Simulation summary

Calculations on interstitial H in Re6GaAs13 (R3m) with r2SCAN, against HSE06's band edges yield a formation energy of interstitial H⁺ at the valence-band top of 0.82 eV.
Calculations on the point defect H$_{\mathrm{i}}$ in cubic Cu$_{3}$N with r2SCAN, against HSE06's band edges yield a formation energy of interstitial H⁺ at the valence-band top of 1.79 eV.
Calculations on interstitial H in Ga9As8N (P1) with r2SCAN, against HSE06's band edges yield a formation energy of interstitial H⁺ at the valence-band top of -0.07 eV.
Calculations on interstitial H in Y2O2Te (P-3m1) with r2SCAN+rVV10, against HSE06's band edges yield a formation energy of interstitial H⁺ at the valence-band top of 1.52 eV.
With r2SCAN, against HSE06's band edges, we obtain for interstitial H in YAl3C3 (P63/mmc) a formation energy of interstitial H⁺ at the valence-band top of 0.38 eV.
With r2SCAN, against HSE06's band edges, we obtain for the point defect H$_{\mathrm{i}}$ in chalcopyrite AgInSe$_{2}$ (I$\bar{4}$2d, #122) a formation energy of interstitial H⁺ at the valence-band top of 0.74 eV.
Calculations on the point defect H$_{\mathrm{i}}$ in OsAs$_{4}$ (P2$_{1}$/c, #14) with r2SCAN+rVV10, against HSE06's band edges yield a formation energy of interstitial H⁺ at the valence-band top of 0.88 eV.
With r2SCAN+rVV10, against HSE06's band edges, we obtain for the point defect H$_{\mathrm{i}}$ in AsP (Pnnm, #58) a formation energy of interstitial H⁺ at the valence-band top of 0.67 eV.
With r2SCAN+rVV10, against HSE06's band edges, we obtain for interstitial H in Be4TeSe3 (P3m1) a formation energy of interstitial H⁺ at the valence-band top of 2.49 eV.